DFT results

crystal; system; method; remark; energy relative to O on the surface [eV]
interstitial oxygen impurity just beneath the (10-11) face of ruthenium; O coverage 4.5 atoms/nm² (3 per cell), most weakly bound atom at its most stable subsurface site within 2.15 Å of the surface, the rest staying adsorbed; RPBE on rescaled rev-vdW-DF2 geometries; the same calculation in rev-vdW-DF2 missed its lab check on pure metals; 2.79
subsurface O interstitial at the Al-terminated NiAl(100) surface; O: 1.5 at./nm², strongest-binding site ≤ 2.15 Å deep; RPBE on rescaled rev-vdW-DF2 geometries; the same calculation in rev-vdW-DF2 missed its lab check on pure metals; 2.83
subsurface O interstitial at the Si-terminated Mo3Si(110) surface; O coverage 10.3 atoms/nm² (7 per cell), most weakly bound atom at its most stable site 2.15–4.3 Å below the surface, the rest staying adsorbed; r2SCAN+rVV10 on rescaled rev-vdW-DF2 geometries; the same calculation in rev-vdW-DF2 missed its lab check on pure metals; 3.26
subsurface O interstitial at the Si-terminated NbSi2(10-12) surface; O coverage 9.8 atoms/nm² (10 per cell), most weakly bound atom at its most stable site 2.15–4.3 Å below the surface, the rest staying adsorbed; RPBE on rescaled rev-vdW-DF2 geometries; "the same calculation in rev-vdW-DF2 missed its lab check on pure metals; the layer reconstructs the surface, and other reconstructions may be lower; reference state: metastable, as a structure with one of the layer's atoms under the surface lies lower"; 2.80
atomic oxygen occupying a subsurface interstice of nickel/silicon-terminated NiSi(010); axes b < a < c, O adlayer of 5.2 atoms/nm² (3 per cell), minimum-energy site ≤ 2.15 Å deep for the most weakly bound atom, with the rest left on the surface; RPBE on rescaled rev-vdW-DF2 geometries; "the same calculation in rev-vdW-DF2 missed its lab check on pure metals; a whole plane shifted sideways, so it may depend on the slab's size; metastable, as a structure with a displaced host atom lies lower"; 2.01
atomic oxygen occupying a subsurface interstice of aluminum/ruthenium-terminated RuAl(110); O coverage 10.5 atoms/nm² (8 per cell), most weakly bound atom at its most stable site 2.15–4.3 Å below the surface, the rest staying adsorbed; RPBE on rescaled rev-vdW-DF2 geometries; the same calculation in rev-vdW-DF2 missed its lab check on pure metals; 1.86
subsurface interstitial O under the Ni-terminated δ-Ni2Si(100) surface; axes b < a < c, 1.9 O atoms/nm², most stable site up to 2.15 Å deep; rev-vdW-DF2; "this method missed its lab check on pure metals; a whole plane shifted sideways, so it may depend on the slab's size"; 2.24